Calculations on interstitial H in beta-Si3N4 [P63/m] (net spin 1 μB at charge 0 and 0 μB at charge -1, in a metastable form at charge -1) with HISS (remark: one charge is never the lowest (negative U); this method missed its lab check) yield an ε(0/-) − Ev of 3.42 eV and an Ec − ε(0/-) of 3.21 eV. With r²SCAN+rVV10 with HSE06 band edges, we obtain for Si on Mo's site in 2H-MoTe2 [P63/mmc] (remark: not converged with the cell's size; a charge may not be stable) an ε(2+/+) − Ev of 0.13 eV and an Ec − ε(2+/+) of 1.06 eV. With r²SCAN+rVV10, we obtain for Al on S's site in free-standing monolayer 1T-SnS2 (remark: the same atoms are lower as another defect; such values missed their lab check) an ε(0/-) − Ev of 1.93 eV, an Ec − ε(0/-) of 0.03 eV, a vacuum-aligned ε(0/-1) of -5.19 eV, an ε(-/2-) − Ev of 2.59 eV, an Ec − ε(-/2-) of -0.63 eV and a vacuum-aligned ε(-1/-2) of -4.53 eV. With DFT (r2SCAN), we obtain for the N_O defect in a-Ga-Zn-O (Ga/Zn = 1/1) (first shell of the O site before the defect is introduced: Ga at 1.91 Å, Zn at 1.98, 2.00 and 2.02 Å) (remark: a learned potential made the glass; not checked against measurements, and a related check on crystals missed; one site in one model) an ε(+/-) − Ev of 0.64 eV. Calculations on a substitutional hafnium impurity at the gallium site in ZB gallium arsenide with G0W0@r²SCAN + r²SCAN relaxation energies (remark: spin-orbit coupling matters here, and is left out; less sure for a partly filled d or f shell; not converged with the cell's size; not checked against measurements) yield an ε(+/0) − Ev of 1.43 eV. With G0W0@r²SCAN + r²SCAN relaxation energies, we obtain for I on C's site in 3C-SiC [F-43m] (remark: an unsure finite-size correction; not converged with the cell's size; not checked against measurements) an ε(3+/2+) − Ev of 1.43 eV and an ε(2+/+) − Ev of 1.80 eV. Calculations on an interstitial carbon atom in fluorite calcium fluoride with hybrid DFT (HSE06) (remark: a lower state may be missing; the host's gap may be too narrow; this method missed its lab check) yield an ε(-/2-) − Ev of 7.33 eV, an Ec − ε(-/2-) of 2.11 eV, an ε(2-/3-) − Ev of 8.83 eV and an Ec − ε(2-/3-) of 0.61 eV. Calculations on interstitial Ru in rutile SnO2 [P42/mnm] with G0W0@r²SCAN + r²SCAN relaxation energies (remark: a lower state may be missing; less sure for a partly filled d or f shell; an unsure finite-size correction; the host's gap may be too narrow; a doubtful quasiparticle; not converged with the cell's size; not checked against measurements) yield an ε(3+/2+) − Ev of 2.09 eV. With r²SCAN with HSE06 band edges + a polaron self-interaction correction, we obtain for a substitutional magnesium impurity at the zirconium site in orthorhombic HZO (HfZrO₄) [Cmmm, #65] (remark: the host's gap may be too narrow; the carriers probably lie mostly on the host's atoms) an ε(-/2-) − Ev of 0.92 eV and an Ec − ε(-/2-) of 4.38 eV. With DD-RSH-CAM, we obtain for an interstitial molybdenum atom in wurtzite gallium nitride (remark: a lower state may be missing; less sure for a partly filled d or f shell; a charge may not be stable; an unsure finite-size correction; this method missed its lab check) an ε(5+/4+) − Ev of 0.18 eV and an Ec − ε(5+/4+) of 3.46 eV. With DFT (r2SCAN), we obtain for an interstitial nitrogen atom in baddeleyite (zirconia) (lowest formation energy configuration for each q) (remark: not checked against measurements) an ε(2+/+) − Ev of 1.31 eV, a shift per unit pressure of the (+2/+1) defect level measured from the valence band edge, ET − EV of -12 meV/GPa and a pressure coefficient of the depth of the (+2/+1) charge transition level below the conduction band edge of 12 meV/GPa. In experiments on Ge (Fd-3m), the defect level below the conduction band is 280 meV (for S, substitutional double donor, neutral state D0 (0/+)) and the defect level below the conduction band is 280 meV (for S, double donor, neutral state D0 (0/+), substitutional). Calculations on S on Ge's site in diamond-cubic Ge [Fd-3m] with DD-RSH-CAM (remark: an unsure finite-size correction; spin-orbit coupling matters here, and is left out; a charge may not be stable; this method missed its lab check) yield an ε(2+/+) − Ev of 0.09 eV, an Ec − ε(2+/+) of 0.62 eV, an ε(0/2-) − Ev of 0.69 eV and an Ec − ε(0/2-) of 0.02 eV.